DFT results

DD-RSH-CAM gives a substitutional Ca impurity at the Al site in tetragonal Al2AsSb [P-4m2] (chemically ordered alloy) a distance from the Ca atom to its nearest neighbour, As (charge +1) of 2.79 Å, a displacement of the Ca atom from the lattice site (charge +1) of 0.51 Å, a distance from the Ca atom to its nearest neighbour, As (charge 0) of 2.75 Å, a displacement of the Ca atom from the lattice site (charge 0) of 0.50 Å, a distance from the Ca atom to its nearest neighbour, As (charge -1) of 2.77 Å and a displacement of the Ca atom from the lattice site (charge -1) of 0.42 Å.